L12 TiCo$_{3}$ (space group Pm$\bar{3}$m, no. 221), hafnium dopant on a titanium site (Hf$_{\mathrm{Ti}}$), 1 out of 8 | r²SCAN+rVV10 (remark: doubtful) | density of states within about 0.4 eV of the Fermi level 0.747 states/eV per atom | spin polarisation near the Fermi level -87.68 % | net spin moment of the cell 23.1 μB | largest spin moment on one atom 1.361 μB